DFT results

[r2SCAN+rVV10] Ru(0001) with one hcp-bound O atom per four top-layer Ru atoms (2×2 periodicity), surface Ru atom (bonded to H and 9 Ru; 1.2 Å below the adsorbate-free surface's top heavy atom) beside adsorbed atomic H, coverage = 0.99/nm2: ruthenium–hydrogen bond length = 1.87 Å, shortest Ru–Ru bond = 2.56 Å, longest Ru-Ru bond distance = 2.74 Å